Q: What does DFT-r2SCAN give for ThCr2Si2-type BaCo2As2?
A: The maximum local magnetic moment is 1.13 Bohr magnetons, the spontaneous magnetization is 0.00 T, the magnitude of the spin polarisation of the Fermi-level density of states is 0.0 % and the ferromagnetic stabilization energy relative to the lowest competing magnetic order is -9.1 meV per magnetic atom.

Task: estimate the DD-r2SCANH with spin-orbit coupling result for CaMg3Se4 (space group P3m1, trigonal).
Answer: DD-r²SCANH direct–fundamental gap difference E_g,dir − E_g 0.00 eV

Q: What does r2SCAN+rVV10 give for CsAgF2 (space group P4/nmm)?
A: The ΔE_f is -2.03 eV per atom.

Q: What does r2SCAN+U+rVV10 give for VTcBr6 (space group P31m, trigonal)?
A: The volumetric mass density is 4.65 g cm⁻³ and the energy above the lowest-energy combination of other phases is -30 meV atom⁻¹.